According to PBE+D3(BJ), As4P3Cl3 (Pc, No. 7) ((001)-plane biaxial strain: +0.75%) has a hole eff. mass (directional harmonic avg.) of 1.605 m_e.
At the MACE-MPA-0 (machine-learned potential) level, CsRbSnI6 (P42/mmc, No. 131) (remark: doubtful) shows an energy difference ΔE with respect to the F-43m ordered configuration of -0.127 meV atom⁻¹.